{"formula": "amorphous Ta2O5 surface bearing 4.7 OH groups per nm²", "case": "reaction [C6H5N]H* + Ru(EtCp)2 → [C6H5N]Ru(EtCp)* + EtCpH (Ru(EtCp)2 = bis(ethylcyclopentadienyl)ruthenium) at a full inhibitor layer of aniline (bound by aniline + OH* → C6H6N* + H2O; 3.9 per nm²), lateral cell area: 1.27 nm²", "xc": "ωB97M-V//r2SCAN+rVV10", "remark": "not checked against measurements; a higher saddle may lie on the way; a spectator ligand has slipped on or left its metal; an unconfirmed saddle; one patch of a glass that a learned potential made; the slab has a lower form", "transition-state energy (relative to the separated reactants) [eV]": 3.48, "activation barrier (from the adsorbed state) [eV]": 4.35}
{"formula": "gaseous PCl2I", "xc": "PBE0-D3(BJ)", "P-Cl distance (centre to ligand) [Å]": 2.049, "P-I distance (centre to ligand) [Å]": 2.451, "intrinsic atomic orbital charge on the central P [e]": 0.55, "Bader charge on the central P [e]": 1.24}
{"formula": "gaseous MnOCl", "case": "name: chlorooxomanganese", "xc": "ωB97M-V//ωB97X-D3(BJ)", "remark": "spin-contaminated; a ground state's spin is unsure", "change in the cation's energy on relaxing from the neutral's geometry (the cation is rearranged) [eV]": -0.72}
{"formula": "V_O in TaN(001)/a-HfO2/TaN(001) with 4.8×10¹⁴ cm⁻² extra O", "case": "in amorphous HfO2, 4.1 Å from the outermost electrode layer at interface 1, site with 3 Hf nearest neighbours, areal density 8.0×10¹³ cm⁻²", "xc": "r2SCAN", "remark": "one site in one model; includes a wider rearrangement of the stack; not checked against measurements", "formation energy at the electrode's Fermi level (against O2 molecules) [eV]": 5.82, "scavenging energy to move this site's O into the electrode (negative if favourable) (in a vacancy of N that the electrode already has) [eV]": 3.91, "energy to move this site's O to the nearer interface (negative if favourable) [eV]": 2.36}
{"formula": "amorphous Ga-Zn oxide (Ga:Zn = 1:5)", "case": "Zn atom (neighbours O at 1.91, 1.94, 2.21 and 2.21 Å; nearest metal Zn at 2.81 Å; 2.09 Å from the defect) at an O vacancy (charge +1; the missing O was bonded to 4 Zn; nearest metals Zn at 2.0 Å, Zn at 2.0 Å, Zn at 2.1 Å, Zn at 2.2 Å and Zn at 2.8 Å)", "xc": "LAK on r2SCAN geometries", "remark": "not checked against measurements; a learned potential made the glass; it may ionize in a larger cell; the isotropic part lacks core polarization; this form is never the stable one in HSE06", "isotropic ⁶⁷Zn hyperfine coupling [MHz]": 93.0, "principal ⁶⁷Zn hyperfine value (smallest in size) [MHz]": 86.0, "principal ⁶⁷Zn hyperfine value (middle in size) [MHz]": 91.0, "principal ⁶⁷Zn hyperfine value (largest in size) [MHz]": 103}
{"formula": "wurtzite GaN", "sg": "P6_3mc", "case": "Sr-on-Ga substitution (Sr_Ga), total magnetic moment 2 μB for q = +1 and 1 μB for q = 0", "xc": "DD-r2SCAN", "remark": "such values missed their lab check", "emission width at 0 K (electron capture at charge +1) [eV]": 0.38}
{"formula": "Si–O bond cleavage in SiF3-OSiH3 (a cluster model of SiO2) by H2PO4⁻ in aqueous solution", "case": "with 3 extra explicit water molecules and 1 M etchant, via an associative route", "xc": "PBE0-D3(BJ)/SMD//B3LYP-D4", "remark": "this method missed its lab check", "Gibbs energy of the reactant complex relative to the separated reactants (25 °C) [kJ/mol]": 25.8, "Gibbs energy of the first intermediate relative to the separated reactants (adduct, 25 °C) [kJ/mol]": -15.4, "Gibbs energy of the second transition state relative to the separated reactants (Si-O forms, 25 °C) [kJ/mol]": 6.0, "Gibbs energy of the second intermediate relative to the separated reactants (adduct, 25 °C) [kJ/mol]": -11.8, "Gibbs energy of the third transition state relative to the separated reactants (2 H transfers, 25 °C) [kJ/mol]": 4.1, "Gibbs energy of the third intermediate relative to the separated reactants (adduct, 25 °C) [kJ/mol]": 6.7}
{"formula": "4H-SiC", "case": "C–C defect pair (C_Si–C_Si), 4H, q = +2, C1 defect symmetry", "xc": "r2SCAN", "remark": "the structure may be metastable in r2SCAN; the structure changed as it relaxed; further local modes may be missing", "bond length C-C (the shortest at the defect) [Å]": 1.495, "mean distance from C to 3 C neighbours (for the defect's C with the longer distance to its nearest C) [Å]": 1.530, "net spin moment [μB]": 0}
{"formula": "gas-phase ion-pair formation e⁻ + C6H5Br → C6H4Br⁺ (SMILES Brc1[c]cccc1) + H⁻ + e⁻", "case": "parent molecule: bromobenzene", "xc": "ωB97M-V//ωB97X-D3(BJ)", "remark": "not checked against measurements", "thermochemical threshold energy at 0 K [eV]": 12.54}
{"formula": "gas-phase ion-pair formation e⁻ + AsH2(tBu) → AsH(tBu)⁺ (rearranged) + H⁻ + e⁻", "xc": "B2GP-PLYP-D3(BJ)//ωB97X-D3(BJ)", "remark": "not checked against measurements", "thermochemical threshold energy at 0 K [eV]": 10.21}
{"formula": "amorphous Al2O3 surface bearing 7.2 OH groups per nm²", "case": "tetrakis(dimethylamido)molybdenum adsorbed on a full inhibitor layer of aniline (bound by aniline + OH* → C6H6N* + H2O; 4.5 per nm²), lateral cell area: 1.11 nm²", "xc": "r2SCAN+rVV10", "remark": "not checked against measurements; one patch of a glass that a learned potential made; the slab has a lower form", "molecular adsorption energy (negative if bound) [eV]": -0.67}
{"formula": "rutile-phase TiO2 containing 2 Al in place of Ti and 1 vacant O site per 8 formula units", "case": "(101) film with 50% of its lattice mismatch to RuO2 taken up as strain, most stable arrangement identified, space group P1, axes as in ideal rutile", "xc": "LDA", "remark": "the same calculation in PBEsol on the r2SCAN+rVV10 structure missed its lab check", "optical permittivity along a": 5.68, "optical permittivity along b": 5.63, "optical permittivity along c": 6.56}
{"formula": "dissociative electron capture by Fe(C6H6) in the gas phase to form Fe⁻ and C6H6", "xc": "ωB97M-V//ωB97X-D3(BJ)", "remark": "not checked against measurements; unsure, as CCSD(T) disagrees; spin-contaminated", "thermochemical threshold energy at 0 K [eV]": 0.18}
{"formula": "gaseous Mo(C4H6)(CO)2", "case": "name: (butadiene)dicarbonylmolybdenum", "xc": "binary-encounter-Bethe (BEB) theory on Hartree-Fock orbitals with an ωB97M-V threshold", "remark": "not checked against measurements; Hartree-Fock's electronic state may differ from DFT's", "peak total electron-impact ionization cross section [Å²]": 20.5, "electron energy at the peak of the ionization cross section [eV]": 77}
{"formula": "Si", "sg": "P6_3/mmc", "case": "Ge substituting for Si at the I3-type (T2) stacking fault on the (0001) plane, q = 0", "xc": "HSE06 on r2SCAN geometries (VASP)", "remark": "not checked against measurements", "segregation energy (on the site nearest the fault plane, negative if bound) [eV]": -0.004}
{"formula": "CH2N adsorbed on Al-terminated γ-TiAl(110)", "xc": "rev-vdW-DF2", "net Bader charge on the adsorbate [e]": -1.96, "work function change on adsorption (one adsorbate per 1.37 nm²) [eV]": -0.07, "highest harmonic wavenumber of the adsorbate [cm-1]": 2974}